DFT results

In$_{3}$Al$_{3}$P$_{5}$Sb (P3m1), -1.5% biaxial strain parallel to (10$\bar{1}$0) / DFT (PBEsol) / density of states within about 0.4 eV of the Fermi level 0.091 states/eV per atom / energy relative to the unstrained cell 3.892 meV/atom / mean in-plane stress, positive in tension -1.794 GPa
Zr$_{2}$VRh$_{3}$ (Immm) / BEEF-vdW / density of states within about 0.2 eV of the Fermi level 1.002 states/eV per atom